Calculated properties

The (11-20) face of trigonal ordered Ga0.5Al0.5As0.5Sb0.5 [P3m1, No. 156] (6.3 Å film) was studied in HSE06 hybrid DFT, where its calculated direct band gap equals 1.519 eV.

Zn at a substitutional site (ZnP) in a sheet of P (1 in 32) was studied in r2SCAN meta-GGA, where its substitutional energy equals 1.15 eV.

Within r2SCAN+D3(BJ)-ATM, triclinic ZrGe2Si3O12 [P1, No. 1] is found to have a relative permittivity εr (electronic contribution, averaged over directions) of 2.707 and a static refractive index n(0) averaged over directions of 1.645.

A N dopant on an O site (NO) in tetragonal Na2MoO4 [I41/amd, No. 141] (1 in 16) was studied in DFT (PBE), where its total spin magnetic moment of the cell equals 1 Bohr magnetons and its maximum spin magnetic moment on a single atom equals 0.840 Bohr magnetons.

Within BLYP, the (100) face of monoclinic KCu3S2 [C2/m, No. 12] (13.2 Å film) is found to have a CBM depth below vacuum of 2.57 eV.

Within r2SCAN meta-GGA, the (11-20) surface of InAlAsSb [P3m1] (10.8 Å film) is found to have an ionization energy of 5.21 eV.

A Ge dopant on a P site (GeP) (next to 4 Al) in tetragonal ordered Ga0.2Al0.8P [I-4, No. 82] (1 in 15) was studied in DFT (PBEsol), where its length of lattice vector a equals 8.690 angstrom, its c lattice constant equals 5.459 angstrom, its average distance from the impurity site to the 4 nearest atoms equals 2.435 angstrom and its change in average atomic volume equals 1.032 %.

The (100) face of rutile TiO2 (4.6 Å film) was studied in DFT (PBEsol), where its average nearest-neighbor distance ⟨dNN⟩ equals 1.814 angstrom, its extent of the slab's atomic coordinates along the surface normal equals 4.086 angstrom and its smallest interatomic separation equals 1.804 angstrom.

Within DFT (PBEsol), dhcp Pd is found to have a D(E) averaged from about 0.2 eV below to about 0.2 eV above EF of 2.132 states/eV per atom and a mean Fermi speed of 2.389 10⁵ m/s.

monoclinic HfGeSi4N8 [Pm, No. 6] was studied in DFT (PBEsol), where its V/N equals 11.8 Å³ per atom.

The (010) surface of GeSiO4 [Cc] (13.3 Å film) was studied in DFT (PBEsol), where its ionization energy equals 6.84 eV.

The (10-10) face of trigonal MgZn5O6 [P31m, No. 157] (9.7 Å film) was studied in DFT (PBEsol), where its CBM depth below vacuum equals 4.72 eV.